r²SCAN with a full core hole predicts that an O atom (neighbours Ga at 1.85 Å (which has 4 O), Ga at 1.94 Å (4 O), Ga at 1.98 Å (4 O); 2.43 Å from the defect) at an O vacancy (charge +2; the missing O was bonded to 2 In and 1 Ga; nearest metals Ga at 2.0 Å, Ga at 2.4 Å, In at 2.4 Å, In at 3.0 Å and Ga at 3.0 Å) in amorphous In-Ga-Zn-O (In:Ga:Zn = 1:3:2) (remark: such values missed their lab check; a learned potential made the glass; includes a lasting rearrangement of the glass) has a shift of the onset of the O K-edge absorption (relative to the same atom without the defect) of 0.09 eV and a shift of the centroid of the O K-edge absorption (relative to the same atom without the defect) of -0.49 eV.

r²SCAN + transition-state theory with a kT/h prefactor gives a Ge dangling bond (backed by two Ge and one O) near the interface of HfO2 on Ge(001) (0.4 Å into the Ge from interface 2, the lower (001) face of Ge against HfO2, total charge +1, reaction: Ge-H + H on an anion → bare Ge + H2) (remark: one path at one site in one model; not checked against measurements) a log10 of the zero-point-corrected forward rate per second (at 125 °C) of -24.4 and a log10 of the zero-point-corrected forward rate per second (at 400 °C) of -9.0.

PBEsol on HSE06 geometries predicts that silicon on the nitrogen site (Si_N) in β-Si3N4 (charge +2, spin 1/2, on the N site with 3 Si at a mean 1.73 Å, about C1 symmetry, nucleus: Si with 1 N at 1.88 Å and 3 Si at 2.21 to 2.33 Å, part of the defect and with the most spin) (remark: the isotropic part lacks core polarization) has an isotropic ²⁹Si hyperfine coupling a of -10.5 MHz and an axial ²⁹Si hyperfine coupling b (A∥ = a + 2b) of -52.6 MHz.

scalar-relativistic CCSD(T) predicts that a two-atom system of uncharged Be and S in free space (lowest electronic state found, relative to the separate atoms) (remark: not checked against measurements) has an interaction energy (1.4 Å apart) of -0.465 eV and an interaction energy (1.5 Å apart) of -2.004 eV.

RPBE gives Cu self-diffusion along the Σ13 (431)[-111] symmetric tilt grain boundary in fcc Cu (remark: the same calculation in r2SCAN missed its lab check) a migration barrier of the Cu vacancy (along [-111]) of 0.83 eV, a migration barrier of the Cu vacancy (along [2-57]) of 0.83 eV, a migration barrier of the Cu self-interstitial (along [-111]) of 0.87 eV and a migration barrier of the Cu self-interstitial (along [2-57]) of 0.87 eV.

r²SCAN+rVV10 gives wurtzite GaN with 16.7% B on the cation sublattice ((0001) film at +3% biaxial strain, one quasi-random Ga40B8N48 cell, single domain) a clamped-ion piezoelectric constant e33 of -0.75 C/m², an internal-strain part of the piezoelectric constant e33 of 1.85 C/m² and a clamped-ion elastic constant C33 of 481 GPa.

ωB97M-V//ωB97X-D3(BJ) gives the gas-phase dissociation ZnEt(CF3)⁻ → ZnEt⁻ + CF3 (remark: not checked against measurements) a dissociation energy at 0 K of 2.66 eV.

B2GP-PLYP-D3(BJ)//ωB97X-D3(BJ) predicts that gaseous SbH3 (name: antimony trihydride) (remark: not checked against measurements; the ion is at best metastable) has an adiabatic electron affinity of -0.72 eV and an anion vertical detachment energy of 0.49 eV.